We ran HISS on N_O near the a-SiO2/a-InGaZnO4 interface (3.0 Å deep in a-InGaZnO4, measured from interface 1) (remark: one site in one model; a metastable level in HSE06; includes a wider rearrangement of the stack; its depth differs with its charge; the same calculation in HSE06 missed its lab check) and found that its (+2/+1) charge transition level above the a-InGaZnO4 VBM is 1.63 eV.
When an O vacancy with added N near the interface of amorphous Al2O3 on amorphous InGaZnO4 (0.6 Å into the amorphous Al2O3 from interface 1) is calculated with TASK (remark: one site in one model; a metastable level in HSE06; the passivant doesn't stay bonded at the defect; includes a wider rearrangement of the stack; an unsure charge correction; its depth differs with its charge; the same calculation in HSE06 missed its lab check), the (+5/+4) charge transition level above the a-InGaZnO4 VBM is 0.36 eV.